Crystal, Case, Theory, Shortest Ru(adsorbate)–Ru(surface) bond length [angstrom], Shortest C–Ru bond length between adsorbate and surface [angstrom], Shortest O–Ru bond length between adsorbate and surface [angstrom], max. C-C bond length (adsorbate) [angstrom], Longest Ru-O bond length in the adsorbate [angstrom], Longest C-O bond length in the adsorbate [angstrom]
RuO(acac) adsorbed on Ru(0001), acac: acetylacetonate, rev-vdW-DF2, 2.35, 2.21, 2.06, 1.51, 2.10, 1.38